Calculated properties

According to rev-vdW-DF2, CH2CHCHC adsorbed on Rh(111) has a shortest C–Rh bond length between adsorbate and surface of 1.96 Å, a max. C-C bond length (adsorbate) of 1.47 Å and a longest C-H bond length in the adsorbate of 1.10 Å.